Calculated properties

With PBEsol on r²SCAN+rVV10 geometries, we obtain for a substrate-free ZrO2 film 6 cation layers thick, cut parallel to the (001) plane of the monoclinic P21/c crystal (Zn-doped on Zr sites in a 2×1 cell, 1 Zn and 1 O vacancy per 54 Å² cell, bare, dopants in the outermost cation layer) (remark: not checked against measurements) a solution energy (taking up wurtzite ZnO and giving off monoclinic ZrO2) of -0.093 eV per Zn and a change on doping in the vacuum-level step (face near the dopants minus far face) of -0.53 eV.